First-principles data

crystal & symmetry & theory & net magnetic moment μ [Bohr magnetons per atom] \\
\hline
Pd6InO8 & Fm-3m & DFT (r2SCAN) & 0.0 \\
Gd2GeO4(CO3) & P-1 & DFT (r2SCAN) & 0.0 \\
NiPd6Ag2 & Fmmm & DFT (r2SCAN) & 0.2 \\
Ba4AsSe3 & Pm-3m & r2SCAN+rVV10 & 0.1 \\
Cr2MoO8 & Cm & r2SCAN+U+rVV10 & 0.0 \\
Ba8Rh2Ir & C2/m & r2SCAN+rVV10 & 0.0 \\
vanadium(III) oxyfluoride & C2 & r2SCAN+U & 0.7 \\
K2Cu2US4 & C2/m & DFT (r2SCAN) & 0.0 \\
Ag2NiCr3Se8 & R-3m & DFT (r2SCAN) & 0.6 \\
LiCdNp2O8 & C2/m & DFT (r2SCAN) & 0.1 \\
lithium copper fluorosulfate & C2/c & DFT (r2SCAN) & 0.0 \\
Cu2MnBr8 & P-1 & r2SCAN+U+rVV10 & 0.0 \\
MoPO4 & Cmcm & r2SCAN+U & 0.0 \\
V12Ge3Sb & Pmmm & DFT (r2SCAN) & 0.1 \\
Ca6Bi2P & P21/c & r2SCAN+rVV10 & 0.1 \\
LaSc2Mg & Immm & DFT (r2SCAN) & 0.0 \\
Sr2MgCu2 & Immm & DFT (r2SCAN) & 0.1 \\
CrCo5P & P4/mmm & DFT (r2SCAN) & 0.3 \\
MnIr3Al4 & Pmmm & DFT (r2SCAN) & 0.4 \\
Eu2SI & R-3m & r2SCAN+rVV10 & 0.0 \\
Mn2I3Br3 & Pm & r2SCAN+U+rVV10 & 1.1 \\
Hf3Fe4P4 & Immm & DFT (r2SCAN) & 0.7 \\
NaMo2O2(PO4)(P2O7) & P-1 & r2SCAN+U & 0.0 \\
SrRhRuO6 & P312 & DFT (r2SCAN) & 0.0 \\